[r2SCAN+rVV10] polar orthorhombic (Pca21) Hf0.5Zr0.5O2 with Gd on 6.25% of the cation sites and compensating vacancies on 1.56% of the O sites, (001) film at -2% biaxial strain, one quasi-random Hf15Zr15Gd2O63 cell, uniform polarization reversal with oxygen crossing the cation planes, through Pbcm (remark: this method missed its lab check; real films switch at far lower fields): intrinsic coercive field from the maximum slope of the switching path, forward = 18.1 MV/cm, theoretical intrinsic coercivity from the steepest slope of the polarization-reversal path, backward = 16.8 MV/cm
[HSE06//r2SCAN+rVV10] HF-adsorbed a-InGaZnO4 (7.7 HF/nm², initially bare surface), removal of one surface atom as GaF3(g), surface area of 1.16 nm² per cell (remark: not checked against measurements; a rebuilt layer, which a real surface needn't reach; an upper bound; one patch of a glass that a learned potential made): minimum removal energy over the sites sampled, any ligands coming from the surface = 3.15 eV
[DFT (r2SCAN)] amorphous multicomponent oxide with In, Ga and Zn cations in a mole ratio of 2:1:2, O atom (bonded to 2 In and 1 Ga; to 2 In, 1 Ga and 1 Zn without the defect; 2.99 Å from the defect) at an O vacancy (charge +2; the missing O was bonded to 3 In; nearest metals In at 2.5 Å, In at 2.5 Å, In at 2.5 Å, In at 3.3 Å and Zn at 3.4 Å) (remark: such values missed their lab check; a learned potential made the glass; includes a lasting rearrangement of the glass): nuclear quadrupole coupling constant C_Q of ¹⁷O = 4.41 MHz, η (EFG) = 0.74
[r2SCAN with half a core hole] amorphous In-Zn oxide (In:Zn = 1:1), O atom (neighbours Zn at 1.96 Å (which has 4 O), Zn at 2.02 Å (4 O), In at 2.26 Å (5 O), In at 2.27 Å (6 O); 2.52 Å from the defect) at an O vacancy (charge +2; the missing O was bonded to 2 In and 1 Zn; nearest metals In at 2.1 Å, Zn at 2.2 Å, In at 2.3 Å, Zn at 2.9 Å and In at 2.9 Å), 1 eV broadening, energy scale calibrated to ZnO's measured peak (remark: such values missed their lab check; a learned potential made the glass): O K-edge XANES onset energy at σ = 0.25 Mb = 531.44 eV, O K-edge absorption centroid position in the 528–548 eV window = 538.22 eV, energy of the 1st of 3 peaks in the oxygen K-edge X-ray absorption spectrum = 534.0 eV, E_peak (O K-edge XAS, 2nd of 3 peaks) = 537.2 eV, O K-edge photoabsorption peak location (no. 3 of 3) = 544.9 eV
[DFT-PBEsol] CaHfO3 crystallized in a perovskite lattice, (110)-oriented film under 0% biaxial strain, space group P-1, pseudocubic setting with a ≤ b (remark: not checked against measurements): unit-cell dimension a = 3.969 Å, b = 3.979 Å, cell parameter along the c axis = 3.974 Å, volume per formula unit = 62.76 Å^3, ⟨B–X–B⟩ angle (B = octahedral cation, X = bridging anion) = 145.9 degrees, greatest deviation of any interaxial angle from 90° = 0.9 degrees
[ωB97M-V/SMD//B3LYP-D4] aqueous cleavage of the Si-O bond of SiF2-O in the ring SiF2O(SiH2O) (a cluster model of strained SiO2) by acid hydrolysis with H3O⁺, with 3 extra explicit water molecules and 1 M etchant, via an associative route (remark: this method missed its lab check; no saddle was found, so a constrained structure stands in for it; probably too high, as the hydronium must stay beside the bond): electronic energy ΔE of the first TS (formation of the silicon-oxygen bond) with the isolated reactants as zero = -19.5 kJ mol⁻¹
[r2SCAN+rVV10] methylated amorphous SiO2 with 2.8 Si-CH3/nm² and 1.4 OH/nm² (model of SiOCH), reaction O-H* + Ru(tmm)(CO)3 → O-Ru(CO)3(tmm·H)* (Ru(tmm)(CO)3 = tricarbonyl(trimethylenemethane)ruthenium) at a full inhibitor layer of tris(dimethylamino)(methyl)silane (bound by SiMe(NMe2)3 + H* → SiC5H15N2* + C2H7N; 0.7 per nm²), A = 1.45 nm² per cell (remark: one patch of a glass that a learned potential made; the slab may have a lower form): d_TS(H–C), reacting atoms = 1.52 Å, d_TS(Ru–O), reacting atoms = 2.22 Å, d_TS(O–H), reacting atoms = 1.13 Å, d_TS(Ru–C), reacting atoms = 3.33 Å
[PBEsol on r2SCAN+rVV10 geometries] substrate-free film of 10 cation layers cut parallel to (11-20) from a wurtzite-type AlN crystal (P63mc), double-sided HCl adsorption, 1 per side per 27 Å² cell (remark: not checked against measurements): surface energy γ (mean of both faces, relative to the crystal and free HCl at 0 K) = 0.82 J/m^2, 0 K formation energy E_form relative to wurtzite bulk (P63mc) and HCl(g) = 137.4 meV per cation, E_ads per HCl on the clean slab (negative if exothermic) = -2.699 eV
[r2SCAN+rVV10] hydroxylated MgO(111), with 13.1 bridging OH per nm², band of the O-H stretch of weakly hydrogen-bonded OH bonded to three Mg (3 modes per cell) at the reacting site after the step O-H* + SiMe3(NMe2) → O-SiMe3* + HNMe2, 0.9 nm² cell (remark: such values missed their lab check in r2SCAN+rVV10; the product may have lower forms): intensity-weighted band center in the harmonic approximation = 3940 cm⁻¹, harmonic vibrational frequency upon H-to-D isotopic substitution = 2867 cm⁻¹
[r2SCAN+rVV10//rev-vdW-DF2] CH3Cl adspecies on the Si termination of tetragonal MoSi2(112) (remark: the same calculation in rev-vdW-DF2 missed its lab check): binding energy to the surface (negative if bound) = -0.40 eV, formation energy referenced to gas-phase CH4, HCl and H2 = 0.54 eV
[PBEsol on r2SCAN geometries] W(110)/amorphous Al2O3/W(110) stack, model's 3 Al atoms bonded to three O and two W in the amorphous Al2O3 in a stack (remark: atoms' shifts narrowly missed their lab check; one small model of the interface; the stack has a lower, rebuilt form; the shift's zero is unsure by a few tenths of an eV; the frozen core made Al's shifts 12% off in test molecules): average initial-state Al 2p core-level shift relative to the mean line in amorphous Al2O3 3 to 5.5 Å from the metal = -0.32 eV, Al 2p ΔBE (initial state, min) vs. the a-Al2O3 average at 3–5.5 Å from the metal = -0.60 eV, highest initial-state Al 2p chemical shift referenced to the mean peak position in amorphous Al2O3 between 3 and 5.5 Å from the metal = -0.03 eV
[DFT (r2SCAN)] an O vacancy near the interface of Al2O3 on Al0.25Ga0.75N(0001), 4.7 Å into the amorphous Al2O3 from interface 2, the N face, (000-1), of Al0.25Ga0.75N against Al2O3, at a site bonded to 3 Al (remark: one site in one model; the same calculation in HSE06 missed its lab check): thermodynamic charge-state transition energy (+1/0) from the valence band top of Al0.25Ga0.75N = 2.50 eV
[r2SCAN-D4/SMD//B3LYP-D4] Si-N cleavage reaction in silicon nitride wet etching by aqueous H2F3⁻ (model cluster Si(NHSiH3)2(OH)-NHSiH3), with 3 extra explicit water molecules and 1 M etchant, via an associative route other than the lowest route identified (remark: this method missed its lab check; ωB97M-V's Si-N barriers are far below those from measured etch rates): activation free energy at 25 °C (largest rise from the reactants or any earlier minimum) = 38.1 kJ mol⁻¹
[HISS] HfO2/Si(001) interface with a nearby oxygen vacancy, in amorphous HfO2, 6.5 Å from interface 1 (HfO2 on the top Si(001) surface), site bonded to 3 Hf (remark: one site in one model; one charge is only metastable; the same calculation in HSE06 missed its lab check): thermodynamic transition level ε(+1/0) relative to the Si valence band maximum = 1.61 eV
[rev-vdW-DF2] CH3CHCHCH2* on Ru(10-15): net adsorbate charge (Bader partitioning of the electron density) = -0.25 e, ΔWF on adsorption, 1.35 nm² per adsorbate = -0.42 eV, highest harmonic vibrational frequency of the adsorbate = 3058 cm⁻¹
[ωB97M-V//ωB97X-D3(BJ)] gas-phase ion-pair process e⁻ + SiH(OH)3 → SiH(OH)2⁺ + OH⁻ + e⁻ (remark: not checked against measurements): thermochemical threshold at 0 K = 10.82 eV